First-principles data

Q: What does WC give for the (001) surface of Pb5SSe4 (space group I4/m) (12.1 Å film)?
A: The electron affinity χ is 3.4 eV.

Task: estimate the HISS result for a Ge-on-I substitution (site 2 of 2) in a sheet of LiInI₄O₁₂ (substituted fraction x = 1/8) (remark: doubtful).
Answer: electron affinity χ 5.9 eV

Q: What does HISS give for Li₂CaAg₂As₂(101̄1) (space group R3̄m, no. 166) (t_film = 3.7 Å) (remark: doubtful)?
A: The electron affinity χ is 3.2 eV.

Q: What does mTASK give for the (010) surface of RbHg2InTe4 (space group I222) (13.2 Å film)?
A: The electron affinity χ is 3.0 eV.

Task: estimate the PBEsol+D3(BJ) result for the (010) surface of MgBe2S3 (space group Cc) (16.4 Å film).
Answer: electron affinity χ 3.0 eV

Q: What does HLE16 give for In₂Ga₃As₃Sb₂(100) (space group Imm2, no. 44) (t_film = 8.5 Å)?
A: The electron affinity χ is 4.6 eV.

Q: What does rVV10 give for a 2D sheet of InGaS₂Se (space group Cmc2₁, no. 36) (2L)?
A: The electron affinity χ is 5.2 eV.

Q: What does HSE12s give for the (010) surface of Nb2Te3 (space group P21/m) (5.4 Å film) (remark: doubtful: this k-mesh is coarse for a metal)?
A: The electron affinity χ is 4.4 eV.

Q: What does DFT (r2SCAN) give for BeZnSn₂As₄(100) (space group I4̄2m, no. 121) (t_film = 14.4 Å)?
A: The electron affinity χ is 4.4 eV.

Q: What does DFT (r2SCAN) give for Cs₄RuO₄(100) (space group I4/m, no. 87) (t_film = 17.0 Å) (remark: not the ground state)?
A: The electron affinity χ is 0.9 eV.

Q: What does DFT (PBEsol) give for the (100) surface of Ra2TeF2 (space group I4/mmm) (8.9 Å film)?
A: The electron affinity χ is 1.9 eV.

Q: What does HLE16 give for a film with its surfaces parallel to the (100) planes of Rb₂NiSb₂ (around 7 Å in thickness, indices relative to the ordered structure's axes, outermost Sb exchanged for Bi)?
A: The electron affinity χ is 2.2 eV.

Task: estimate the DFT (r2SCAN) result for Cu₂NiO₃(100) (space group Pmmn, no. 59) (t_film = 3.9 Å) (remark: not the ground state).
Answer: electron affinity χ 4.7 eV

Task: estimate the PBEsol+D3(BJ) result for the (100) surface of KNa2P (space group Pmmn) (19.6 Å film).
Answer: electron affinity χ 2.5 eV

Task: estimate the DFT (r2SCAN) result for gamma-TeO₂(100) (t_film = 10.7 Å).
Answer: electron affinity χ 3.7 eV

Task: estimate the DFT (PBEsol) result for RbKBi₂O₄(100) (space group C2, no. 5) (t_film = 6.5 Å).
Answer: electron affinity χ 2.4 eV

Task: estimate the r2SCAN+rVV10 result for HgZn₃STe₃(010) (space group Amm2, no. 38) (t_film = 8.5 Å).
Answer: electron affinity χ 4.8 eV

Task: estimate the HISS result for melilite-type Be₂Y₂SiO₇(100) (t_film = 3.6 Å).
Answer: electron affinity χ 1.7 eV

Q: What does hybrid DFT (HSE06) give for Ag₃Te(101̄0) (space group P6₃/mmc, no. 194) (t_film = 10.7 Å)?
A: The electron affinity χ is 4.4 eV.

Task: estimate the hybrid DFT (HSE06) result for a 2D sheet of CaPS₃.
Answer: electron affinity χ 3.6 eV

Q: What does DFT (r2SCAN) give for MgCd₄O₅(001) (space group I4/mmm, no. 139) (t_film = 11.5 Å)?
A: The electron affinity χ is 4.3 eV.

Q: What does hybrid DFT (HSE06) give for Tl₂Cu₂ZrS₄(010) (space group C2/m, no. 12) (t_film = 5.6 Å)?
A: The electron affinity χ is 3.1 eV.

Q: What does HLE17 give for Cd₂HgO₃(010) (space group Imm2, no. 44) (t_film = 5.4 Å)?
A: The electron affinity χ is 5.6 eV.

Q: What does DFT (PBEsol) give for BiGaO₃(010) (space group Pmc2₁, no. 26) (t_film = 11.8 Å)?
A: The electron affinity χ is 3.8 eV.

Task: estimate the vdW-DF2 result for a 2D sheet of Sb₃AsS₆ (space group Pmc2₁, no. 26) (2L) (remark: doubtful).
Answer: electron affinity χ 5.3 eV

Task: estimate the DFT (PBEsol) result for a film with its surfaces parallel to the (112̄0) planes of BaTiF₆ (film thickness ~7 Å).
Answer: electron affinity χ 4.4 eV

Task: estimate the WC result for Cu₂TeSe₃(010) (space group Cc, no. 9) (t_film = 17.1 Å).
Answer: electron affinity χ 4.6 eV

Q: What does DFT (PBEsol) give for BaCuBi(110) (space group I4₁md, no. 109) (t_film = 8.3 Å)?
A: The electron affinity χ is 3.2 eV.

Task: estimate the DFT (PBEsol) result for Zr₂TiO₆(001) (space group P4₂/mnm, no. 136) (t_film = 14.1 Å).
Answer: electron affinity χ 2.1 eV

Task: estimate the revTPSS result for GeSiO₄(001) (space group P4̄2₁m, no. 113) (t_film = 11.2 Å).
Answer: electron affinity χ 5.1 eV

Task: estimate the hybrid DFT (HSE06) result for Pb₂Ti₃O₈(110) (space group C2/m, no. 12) (t_film = 5.3 Å).
Answer: electron affinity χ 2.2 eV

Task: estimate the DFT (PBEsol) result for Cs₂FeF₆(112̄0) (space group P3̄m1, no. 164) (t_film = 6.1 Å).
Answer: electron affinity χ 4.8 eV